Simulation summary

We ran HSE06 hybrid DFT on an O self-interstitial in indium gallium zinc oxide [P2/m, No. 10] (ordered-cation model, N↑ − N↓ equivalent to 1 μB at q = +1 and 0 μB at q = 0) and found that its (0/+) defect level above the top of the valence band is 0.76 eV and its donor ionization energy (0/+) is 2.26 eV.

We ran HSE06 on r²SCAN+rVV10 geometries on a (001) superlattice of rutile TiO2 and SnO2 (7 and 1 cation planes in turn, stress-free, space group Pmna) (remark: not checked against measurements) and found that its theoretical band gap is 3.48 eV.

We ran r²SCAN+rVV10 on the etch step (*O)2SiF2 + PF3(g) → (*O)SiF3 + *OPF2 (PF3 breaking the Si-O back bond) on (0001)-oriented α-quartz (SiO2) with 9.7 × 10¹⁴ geminal surface hydroxyls per cm² (periodic slab with a lateral area of 1.44 nm²) (remark: so low a frequency is only rough) and found that its lower bound on the wavenumber of the unstable (imaginary) mode at the TS is 119 cm-1.

When the reaction Ru(tmm)(CO)3 → C7H5O3Ru* + H* (by C-H scission; Ru(tmm)(CO)3 = tricarbonyl(trimethylenemethane)ruthenium) at a full inhibitor layer of ethanethiol (bound by EtSH → C2H5S* + ½ H2; 6.3 per nm²), less one molecule per cell, on bare Ru(0001) surface (surface cell area 1.57 nm², p = 10 Pa) is calculated with transition-state theory on rev-vdW-DF2//r²SCAN+rVV10 (remark: not checked against measurements; an unconfirmed saddle; assumes that the H is carried off; the inhibitors move aside, over an unknown barrier; with estimated vibrations), the log10(r_net / s⁻¹) per site at 150 °C, competing reactions neglected is -22.4, the log10(r_net / s⁻¹) per site at 250 °C, competing reactions neglected is -18.4 and the log10(r_net / s⁻¹) per site at 350 °C, competing reactions neglected is -15.6.

When EtOH adsorbed on Si(100)-(2×1), with one NH2 and one H on each dimer, and every NH2 on the same side of the row (undissociated, 0.85 molecules/nm²) is calculated with r²SCAN+rVV10, the E_def,surf is 0.05 eV, the adsorbate preparation energy is 0.04 eV, the interaction energy of adsorbate and substrate frozen in their adsorbed geometries is -0.73 eV and the change in nonlocal dispersion energy on adsorption is -0.18 eV.

We ran transition-state theory on rev-vdW-DF2//r²SCAN+rVV10 on MoO2Cl2 adsorbed on a full inhibitor layer of aniline (bound by aniline + OH* → C6H6N* + H2O; 4.2 per nm²) on amorphous HfO2 with 6.7 OH/nm² (surface cell area 1.19 nm², p = 10 Pa) (remark: not checked against measurements; one patch of a glass that a learned potential made; with estimated vibrations) and found that its lg θeq for molecular adsorption at 400 °C, with no reactions considered is -10.7.